Simulation summary

Task: estimate the rev-vdW-DF2 result for a neutral Si vacancy in HfWSi (space group Pnma) (24-atom cell).
Answer: DOS within ~0.4 eV of EF 0.448 states/eV per atom

Q: What does DFT-PBEsol give for a neutral Co vacancy (V_{Co}) (site 1 of 2) in monoclinic MoRu7Co2 (space group Cm, #8) (periodic cell with 30 atoms)?
A: The DOS within ~0.4 eV of EF is 1.054 states/eV per atom.